First-principles data

compound	system	theory	remark	calculated band gap [eV]
rutile-phase TiO2 containing 2 Al in place of Ti and 1 vacant O site per 8 formula units	lowest arrangement found, (110) film strained 50% of the way to the lattice of MoO2, space group Cm	DD-PBE0 on r²SCAN+rVV10 geometries	not checked against measurements	3.75
parallel bilayer of H-WTe2 on H-MoTe2 in AbA CaC stacking	stacking sequence read from the bottom up, capital letters denote anions, lattice-matched by strain	r²SCAN+rVV10	not checked against measurements	1.07